Li4Zn4As3P (space group P-43m) by PBEsol (remark: doubtful) -> mean electronic relative permittivity 11.79, long-wavelength refractive index (mean over directions) 3.433
InBN2 (space group P-4m2), ε_biax = -2% in the (001) plane by PBEsol (remark: doubtful) -> mean electronic relative permittivity 9.028, mean lattice thermal conductivity at 300 K 56.13 W/(m K), lattice thermal conductivity across the c axis at 300 K 63.62 W/(m K), lattice thermal conductivity along the c axis at 300 K 41.15 W/(m K), mean lattice thermal conductivity at 300 K with a single isotope of each element 56.96 W/(m K), long-wavelength refractive index (mean over directions) 3.005